Computed values

According to r²SCAN, Ba3Yb2O5Te (space group P4/mmm) has an electrons per atom (filled shells, O 2p) of 5.1, a band centre from the valence band top (filled shells, O 2p) of -2.68 eV, an electrons per atom (filled shells, Te 5s) of 1.8, a band centre from the valence band top (filled shells, Te 5s) of -9.44 eV, an electrons per atom (filled shells, Te 5p) of 5.2 and a band centre from the valence band top (filled shells, Te 5p) of -1.09 eV.
At the r²SCAN level, V7Fe (space group I4/mmm) shows an electrons per atom (filled shells, V 3d) of 4.0, a band centre from the Fermi level (filled shells, V 3d) of -1.47 eV, an electrons per atom (filled shells, Fe 3d) of 6.8 and a band centre from the Fermi level (filled shells, Fe 3d) of -2.15 eV.
At the r²SCAN level, Pd7SnAs2Te2 (space group I4/mmm) shows an electrons per atom (filled shells, Te 5p) of 4.1 and a band centre from the Fermi level (filled shells, Te 5p) of -3.42 eV.
According to r²SCAN, Tl3AsO4 (space group P63) has an electrons per atom (filled shells, As 4p) of 1.2, a band centre from the valence band top (filled shells, As 4p) of -4.89 eV, an electrons per atom (filled shells, O 2p) of 4.9 and a band centre from the valence band top (filled shells, O 2p) of -2.73 eV.
According to r2SCAN+rVV10, Sc(IO3)3 (space group R-3) has an electrons per atom (filled shells, Sc 3d) of 1.1, a band centre from the valence band top (filled shells, Sc 3d) of -2.82 eV, an electrons per atom (filled shells, I 5p) of 2.2, a band centre from the valence band top (filled shells, I 5p) of -4.82 eV, an electrons per atom (filled shells, O 2p) of 4.9 and a band centre from the valence band top (filled shells, O 2p) of -2.04 eV.
At the r2SCAN+rVV10 level, C17H23Cl2N3O2Zn (space group P1) shows an electrons per atom (filled shells, C 2p) of 2.8, a band centre from the valence band top (filled shells, C 2p) of -4.51 eV, an electrons per atom (filled shells, O 2p) of 4.3, a band centre from the valence band top (filled shells, O 2p) of -4.63 eV, an electrons per atom (filled shells, Cl 3p) of 5.7 and a band centre from the valence band top (filled shells, Cl 3p) of -0.73 eV.
According to r²SCAN, LaZrTiIr2 (space group I-4m2) has an electrons per atom (filled shells, Ti 3d) of 2.8, a band centre from the Fermi level (filled shells, Ti 3d) of -1.95 eV, an electrons per atom (filled shells, Ir 5d) of 8.0 and a band centre from the Fermi level (filled shells, Ir 5d) of -3.11 eV.
According to r²SCAN, Y6In2ON (space group Fm-3m) has an electrons per atom (filled shells, O 2p) of 4.9, a band centre from the Fermi level (filled shells, O 2p) of -6.43 eV, an electrons per atom (filled shells, N 2p) of 4.1 and a band centre from the Fermi level (filled shells, N 2p) of -4.28 eV.